Calculated properties

compound & case & method & mean bond length from Bi to the ligand's phenolic O [Å] & average Bi–OH₂ bond length [Å] & number of H-bonds donated by the solute to the outer waters & number of hydrogen bonds accepted from outer-sphere water molecules \\
\hline
aqueous [Bi(C6H4O2)(H2O)3]⁺ & roughly square pyramidal, singlet, ligand bound by 2 phenolic O; ligand, in any protonation state: catecholate & B3LYP-D4/C-PCM with 12 explicit outer waters & 2.226 & 2.444 & 6 & 5 \\